First-principles data

| Formula | Case | Method | Remark | Isotropic hyperfine parameter a for In-115 [MHz] | ¹¹⁵In HFCC (smallest-magnitude principal component) [MHz] | Second-strongest principal hyperfine coupling to the indium-115 nucleus [MHz] | ¹¹⁵In A-tensor principal value (largest by absolute value) [MHz] |
|---|---|---|---|---|---|---|---|
| amorphous In-Ga mixed oxide with a molar In-to-Ga ratio of 1:1 | In atom (neighbours O at 2.11, 2.11, 2.13, 2.17, 2.27 and 2.37 Å; nearest metal In at 3.16 Å; 4.71 Å from the defect) at an O vacancy holding one H (charge 0; as H on metal; the missing O was bonded to 2 In and 1 Ga; nearest metals Ga at 2.0 Å, In at 2.0 Å, In at 2.1 Å, In at 3.7 Å and Ga at 3.7 Å) | DFT (r2SCAN) | not checked against measurements; a learned potential made the glass; it may ionize in a larger cell; this method's Ga and In couplings were 30 to 70% too small in two measured radicals; the isotropic part lacks core polarization; this form is never the stable one in HSE06 | 178 | 176 | 176 | 182 |
| a-InGaZnO$_{4}$ (low density, 5.53 g/cc) | In atom (neighbours O at 2.05, 2.18, 2.20 and 2.31 Å; nearest metal Zn at 3.04 Å; 1.93 Å from the defect) with the most spin in its sphere at an O vacancy with one H 2.4 Å away (charge 0; as H on metal; the missing O was bonded to 2 In and 1 Zn; the metals nearest to the vacant site are In at 1.9 Å, In at 2.3 Å, Zn at 2.4 Å, In at 3.2 Å and Zn at 3.3 Å) | HSE06 on r2SCAN geometries | not checked against measurements; a learned potential made the glass; this method's Ga and In couplings were 30 to 70% too small in two measured radicals; the isotropic part lacks core polarization; this form is never the stable one in HSE06 | 4894 | 4786 | 4789 | 5107 |
| amorphous In-Ga oxide (In:Ga = 1:2) | In atom (neighbours O at 2.06, 2.13, 2.17, 2.22 and 2.24 Å; H at 2.27 Å; nearest metal Ga at 3.18 Å; 2.27 Å from the defect) at an O vacancy holding one H (charge 0; as H on metal; the missing O was bonded to 3 Ga; nearest metals Ga at 1.6 Å, Ga at 1.9 Å, Ga at 2.3 Å, In at 3.3 Å and In at 3.7 Å) | HSE06 on r2SCAN geometries | not checked against measurements; a learned potential made the glass; it may ionize in a larger cell; this method's Ga and In couplings were 30 to 70% too small in two measured radicals; the isotropic part lacks core polarization; this form is never the stable one in HSE06 | 194 | 183 | 184 | 216 |
| amorphous indium gallium zinc oxide with an atomic ratio of In:Ga:Zn = 5:1:6 | In atom (neighbours O at 2.10, 2.15, 2.27, 2.29 and 2.38 Å; H at 2.02 Å; nearest metal In at 3.31 Å; 2.02 Å from the defect) at an O vacancy holding one H (charge 0; as H on metal; the missing O was bonded to 2 In and 2 Zn; nearest metals In at 1.6 Å, In at 2.1 Å, Zn at 2.3 Å, Zn at 3.1 Å and Zn at 3.5 Å) | DFT (r2SCAN) | not checked against measurements; a learned potential made the glass; it may ionize in a larger cell; this method's Ga and In couplings were 30 to 70% too small in two measured radicals; the isotropic part lacks core polarization; this form is never the stable one in HSE06 | 45.1 | 39.1 | 39.9 | 56.2 |
| amorphous indium gallium zinc oxide with an atomic ratio of In:Ga:Zn = 5:1:3 | In atom (neighbours O at 2.12, 2.18, 2.19, 2.22, 2.29 and 2.54 Å; nearest metal Zn at 3.01 Å; 6.35 Å from the defect) at an O vacancy holding one H (charge 0; as H on metal; the missing O was bonded to 1 Ga and 2 Zn; nearest metals Zn at 1.6 Å, Zn at 2.0 Å, Ga at 2.3 Å, In at 3.1 Å and Ga at 3.4 Å) | HSE06 on r2SCAN geometries | not checked against measurements; a learned potential made the glass; it may ionize in a larger cell; this method's Ga and In couplings were 30 to 70% too small in two measured radicals; the isotropic part lacks core polarization; this form is never the stable one in HSE06 | 92.0 | 89.0 | 90.0 | 96.0 |
| amorphous indium gallium zinc oxide with an atomic ratio of In:Ga:Zn = 2:1:3 | In atom (neighbours O at 2.09, 2.14, 2.18, 2.23 and 2.24 Å; nearest metal Zn at 2.96 Å; 5.12 Å from the defect) at an O vacancy with one H 3.5 Å away (charge 0; as H on metal; the missing O was bonded to 1 Ga and 3 Zn; the metals nearest to the vacant site are Zn at 1.6 Å, Zn at 2.0 Å, Zn at 2.0 Å, Zn at 2.2 Å and Zn at 3.2 Å) | HSE06 on r2SCAN geometries | not checked against measurements; a learned potential made the glass; this method's Ga and In couplings were 30 to 70% too small in two measured radicals; the isotropic part lacks core polarization; this form is never the stable one in HSE06 | 92.0 | 90.0 | 90.0 | 95.0 |
| amorphous indium gallium zinc oxide with an atomic ratio of In:Ga:Zn = 2:3:1 | In atom (neighbours O at 2.05, 2.10, 2.12, 2.13 and 2.21 Å; nearest metal Ga at 3.04 Å; 4.11 Å from the defect) at an O vacancy (charge +1; the missing O was bonded to 1 In and 2 Ga; nearest metals Ga at 1.8 Å, In at 2.0 Å, Ga at 2.2 Å, Zn at 3.0 Å and In at 3.2 Å) | DFT (r2SCAN) | not checked against measurements; a learned potential made the glass; this method's Ga and In couplings were 30 to 70% too small in two measured radicals; the isotropic part lacks core polarization; this form is never the stable one in HSE06 | 55.3 | 52.4 | 53.4 | 60.1 |
| amorphous indium gallium zinc oxide with an atomic ratio of In:Ga:Zn = 3:1:1 | In atom (neighbours O at 2.13, 2.14, 2.17 and 2.38 Å; nearest metal Zn at 3.06 Å; 2.32 Å from the defect) with the most spin in its sphere at an O vacancy holding one H (charge 0; as H on metal; the missing O was bonded to 2 In and 2 Zn; nearest metals Zn at 1.9 Å, In at 2.3 Å, In at 2.3 Å, Zn at 2.5 Å and Zn at 3.1 Å) | LAK on r2SCAN geometries | not checked against measurements; a learned potential made the glass; it may ionize in a larger cell; the isotropic part lacks core polarization; this form is never the stable one in HSE06 | 4819 | 4733 | 4738 | 4988 |
| amorphous indium gallium zinc oxide with an atomic ratio of In:Ga:Zn = 10:1:1 | In atom (neighbours O at 2.11, 2.12, 2.13, 2.21 and 2.21 Å; nearest metal In at 3.21 Å; 4.72 Å from the defect) at an O vacancy holding one H (charge 0; as H on metal; the missing O was bonded to 4 In; nearest metals In at 1.9 Å, In at 2.0 Å, In at 2.5 Å, In at 2.9 Å and In at 4.1 Å) | HSE06 on r2SCAN geometries | not checked against measurements; a learned potential made the glass; it may ionize in a larger cell; this method's Ga and In couplings were 30 to 70% too small in two measured radicals; the isotropic part lacks core polarization; this form is never the stable one in HSE06 | 48.0 | 45.9 | 46.1 | 52.0 |
| amorphous indium gallium zinc oxide with an atomic ratio of In:Ga:Zn = 1:2:1 | In atom (neighbours O at 2.13, 2.15, 2.16, 2.19, 2.20 and 2.26 Å; nearest metal Zn at 2.90 Å; 5.13 Å from the defect) at an O vacancy with one H 3.8 Å away (charge 0; as H on metal; the missing O was bonded to 1 In and 2 Ga; the metals nearest to the vacant site are In at 1.5 Å, Ga at 1.8 Å, Zn at 2.3 Å, Ga at 2.8 Å and Zn at 3.7 Å) | HSE06 on r2SCAN geometries | not checked against measurements; a learned potential made the glass; this method's Ga and In couplings were 30 to 70% too small in two measured radicals; the isotropic part lacks core polarization; this form is never the stable one in HSE06 | 38.3 | 35.9 | 35.9 | 43.1 |